First-principles data

Formula, Space group, System, Functional, Remark, Result
"scandium-doped ZrO2 in the polar Pca2_1 phase, Sc on 6.25% of cation sites with compensating V_O on 1.56% of O sites", -, "biaxially strained (-1%) (111) film, one Zr30Sc2O63 special quasi-random supercell, monodomain state, direction 1 the long axis and direction 3 the polar axis, with P measured from fluorite", DFT (LDA), not checked against measurements, e33 -1.74 C m⁻²; e31 -0.69 C m⁻²; e32 -1.64 C m⁻²; e15 -0.09 C m⁻²; e24 0.78 C m⁻²
the reaction HCOOH* → COOH* + H* on Mo(110) precovered with 7.1 F per nm², -, 1.12 nm² cell, harmonic transition-state theory on RPBE//rev-vdW-DF2, "the layer rearranges into a higher form than its reference, and a lower one may exist; the barrier may be too high, as the path starts above the reactants' lowest state", log10 of the forward rate coefficient in s⁻¹ at 200 °C 10.2; log10 of the forward rate coefficient in s⁻¹ at 300 °C 10.7; log10 of the forward rate coefficient in s⁻¹ at 400 °C 11.2
Co(iPr-amd)2 adsorbed on Si-terminated CoSi2(111), -, "iPr-amd: N,N'-diisopropylacetamidinate", detailed balance with unit sticking on r2SCAN+rVV10//rev-vdW-DF2, "the same calculation in rev-vdW-DF2 missed its lab check on binding energies; may be bound too weakly, as this method favours another spin", log10 of the rate constant for desorption in s⁻¹ at 200 °C -5.8; log10 of the rate constant for desorption in s⁻¹ at 300 °C -0.9; log10 of the rate constant for desorption in s⁻¹ at 400 °C 2.5
an isolated pair of neutral Sr and I atoms, -, "lowest electronic state found, the interaction energy over the bare nuclei's repulsion", scalar-relativistic r2SCAN, not checked against measurements, screening function Φ(R = 0.8 Å) 0.0169; screening function Φ(R = 0.9 Å) 0.0121; screening function Φ(R = 1 Å) 0.00898; screening function Φ(R = 1.1 Å) 0.00681; screening function Φ(R = 1.2 Å) 0.00518; screening function Φ(R = 1.3 Å) 0.00394
gadolinium-doped wurtzite AlN (16.7% of cation sites), -, "(0001)-oriented film at -2% biaxial strain, single Al40Gd8N48 special quasirandom structure", DFT (PBEsol), the same calculation in r2SCAN+rVV10 missed its lab check, "basal-plane high-frequency permittivity ε_∞,11, 3 ∥ c 5.28; ε∞ (E ∥ c) 5.45"
"fluorinated monoclinic ZrO2(-111), with 18.0 F per nm²", -, "ligand transfer F* + SiCl2(CH3)2 → Cl* + SiFCl(CH3)2, which hands Cl to a top Zr atom (originally bonded to 5 F and 3 O), 1.33 nm² cell", r2SCAN+rVV10, "not checked against measurements; the product has a lower form; the starting site has a lower form; the surface is metastable, as it has a lower form", "overall reaction energy, separated reactants to separated products 0.73 eV; product desorption energy 1.22 eV"
aqueous [Ru(NO3)(OH)(H2O)4], -, "octahedral, singlet, ligand bound by 1 O; ligand, in any protonation state: nitrate", ωB97M-V/SMD//B3LYP-D4 with no outer waters, -, energy of the highest occupied molecular orbital -7.351 eV; E_LUMO (possibly a diffuse state) 0.575 eV; continuum solvation energy -170.5 kJ mol⁻¹; total dipole moment 8.93 D
fragmentation of an adsorbed star-shaped C4 cluster into adsorbed CCC and a carbon adatom on rhodium (211), -, star-C4: three bare carbon atoms around a fourth, rev-vdW-DF2, this method missed its lab check, activation energy from the adsorbed reactant 0.41 eV
monoclinic ZnGaInO4, P2/m, "Ga-site Cr (CrGa), cation-ordered structure, total magnetic moment 1 μB for q = +2 and 2 μB for q = +1", HISS, "such barriers missed their lab check, and real ones can be far lower", "electron capture barrier E_b (classical, CCD, initial charge state q = +2) 1.07 eV; electron capture barrier from Marcus theory (initial charge state +2) 1.16 eV; E_b,p (classical, CC diagram, q = +1 before capture) 0.10 eV; Marcus barrier for valence-band hole capture by the +1 charge state 0.10 eV"
normal O site near the interface of an amorphous SiO2 film on amorphous InGaZnO4, -, "1.3 Å into the amorphous InGaZnO4 from interface 1, total charge +1, reaction: O-H → H on another O, sought towards the channel's middle", hybrid DFT (HSE06), one path at one site in one model; may include a change elsewhere in the stack; not checked against measurements, forward activation energy 0.80 eV; reverse reaction barrier 0.59 eV; energy of reaction (final minus initial state) 0.20 eV
orthorhombic NiSi, Pnma, "Ag diffusion by exchange with a vacancy, at a Si lattice site with a paired Si vacancy, cell axes ordered b < a < c, rich limits bounded by the pure elements or by spontaneously forming vacancies, no competing compounds included", optB86b-vdW on r2SCAN geometries, the same calculation in r2SCAN missed its lab check; an upper bound; diffusion in real samples may be far faster, diffusion activation energy at the equilibrium vacancy concentration under Ni-rich conditions 2.17 eV; diffusion activation energy at the equilibrium vacancy concentration under Si-rich conditions 3.15 eV
gaseous RhCp(chd), -, "name: (1,3-cyclohexadiene)(cyclopentadienyl)rhodium", ωB97M-V without VV10//ωB97X-D3(BJ), not checked against measurements, static isotropic electronic polarizability α_iso 22.6 Å3
gas-phase reaction RuCpEt(CO)2 + H2O → RuEt(OH)(CO)2 + CpH, -, -, ωB97M(2)//PBE0-D3(BJ), not checked against measurements, ΔH_rxn at 298 K 210.2 kJ mol⁻¹
"NH3 adsorbate on Al3Ti(110), Al-terminated", -, -, RPBE//rev-vdW-DF2, the same calculation in rev-vdW-DF2 missed its lab check, "adsorption energy, with more negative values meaning stronger binding -0.51 eV"
a-GaZnO (Ga:Zn = 1:5), -, "O atom (bonded to 3 Zn; to 4 Zn without the defect; 2.98 Å from the defect) at an O vacancy (charge +2; the missing O was bonded to 1 Ga and 2 Zn; nearest metals Zn at 2.0 Å, Ga at 2.0 Å, Zn at 2.5 Å, Zn at 3.2 Å and Ga at 3.2 Å)", DFT (r2SCAN), such values missed their lab check; a learned potential made the glass, ¹⁷O QCC (C_Q) 4.44 MHz; EFG asymmetry parameter η 0.30
amorphous HfO2 surface bearing 6.7 OH groups per nm², -, "tetrakis(dimethylamido)hafnium adsorbed on a full inhibitor layer of iodoethane (bound by EtI → C2H5* + I*; 1.7 per nm²), less one molecule per cell,, surface cell area 1.19 nm²", transition-state theory on HSE06-D3(BJ)//r2SCAN+rVV10, not checked against measurements; one patch of a glass that a learned potential made; with estimated vibrations, Arrhenius desorption activation energy of the intact molecule at 250 °C 1.65 eV; log10 of the molecular desorption rate constant in s⁻¹ at 150 °C 3.1; log10 of the molecular desorption rate constant in s⁻¹ at 250 °C 6.8; log10 of the molecular desorption rate constant in s⁻¹ at 350 °C 9.4
gaseous Te(vinyl)Cl, -, -, PBE0-D3(BJ), -, permanent dipole moment 1.92 D; energy of the highest occupied molecular orbital -6.21 eV; theoretical HOMO-LUMO energy gap 3.85 eV; E_ZPE 112.6 kJ mol⁻¹; standard molar entropy at 298 K 329 J/(mol K); harmonic frequency of the strongest IR band 1655 cm-1
"HI adsorbed on bare cubic TaN(100), distorted", -, "coverage 0.65 per nm², reacted: split into I (on Ta) and H (on Ta), 1 I-H bond opened", vdW-DF2, "the same calculation in r2SCAN+rVV10 missed its lab check; the thin slab distorts; the surface is metastable, as it has a lower form; other products may be lower", energy change on reactive adsorption of the gas-phase molecule (negative if exothermic) -2.54 eV
amorphous Al2O3 surface bearing 7.2 OH groups per nm², -, "reaction Mo(CO)6 → Mo(CO)5* + CO at a full inhibitor layer of butanoic acid (bound by nPrCOOH + OH* → C4H7O2* + H2O; 4.5 per nm²), less one molecule per cell,, 1.11 nm² supercell, gas pressure 10 Pa", transition-state theory on HSE06-D3(BJ)//r2SCAN+rVV10, not checked against measurements; an unconfirmed saddle; one patch of a glass that a learned potential made; the reference layer relaxed to a lower form; the slab has a lower form; with estimated vibrations, "log10 of the net turnover frequency in s⁻¹ at 150 °C, neglecting competing reactions -16.7; log10 of the net turnover frequency in s⁻¹ at 250 °C, neglecting competing reactions -13.7; log10 of the net turnover frequency in s⁻¹ at 350 °C, neglecting competing reactions -11.7"
"GaAs (110) surface, otherwise clean", -, "reaction H* + H* → H2(g) (recombinative desorption) at two bonded surface atoms (Ga-H and As-H), 1.35 nm² supercell", r2SCAN+rVV10, not checked against measurements, "energy of reaction to the separated products 0.17 eV; ΔE_rxn (adsorbed products, before desorption) 0.09 eV; desorption energy of the gaseous product 0.08 eV"
gas-phase formation of MoF5I and HF from MoF6 and HI by protonolysis, -, -, ωB97M-V//ωB97X-D3(BJ), this method missed its lab check on transition metals' reaction enthalpies, Δ_rH(298 K) 52.2 kJ mol⁻¹; Gibbs free energy of reaction at 100 °C and 1 bar 47.7 kJ mol⁻¹; Gibbs free energy of reaction at 200 °C and 1 bar 46.8 kJ mol⁻¹; Gibbs free energy of reaction at 300 °C and 1 bar 45.9 kJ mol⁻¹; Gibbs free energy of reaction at 400 °C and 1 bar 45.0 kJ mol⁻¹
"(Mg, Si)-codoped w-AlN with Mg on 12.5% and Si on 12.5% of cation sites", -, "fully relaxed, single Al36Mg6Si6N48 SQS, single domain", hybrid DFT (HSE06), not checked against measurements, "e33 1.49 C m⁻²; e31 -0.58 C m⁻²; e15 -0.32 C m⁻²; e31,f piezoelectric coefficient of a substrate-clamped film -1.04 C m⁻²"
clean copper (111) surface, -, "reaction BuNH2 → C4H10N* + H* (by C-H scission; BuNH2 = butylamine), surface cell area 0.88 nm²", r2SCAN+rVV10, -, C–H separation at the saddle point for the bond that breaks 2.03 angstrom; lower bound on the imaginary frequency along the reaction coordinate at the transition state 100 cm-1; ZPE(TS) − ZPE(separated reactants) -0.19 eV
"gallium-doped Hf0.5Zr0.5O2 in the polar Pca2_1 phase, Ga on 6.25% of cation sites with compensating V_O on 1.56% of O sites", -, "(001)-oriented film at 0% biaxial strain, single Hf15Zr15Ga2O63 special quasirandom structure", r2SCAN+rVV10, -, mean Born dynamical charge of Ga 3.49 e; mean Born dynamical charge of Hf 5.21 e; mean Born dynamical charge of Zr 5.29 e; mean Born dynamical charge of O -2.61 e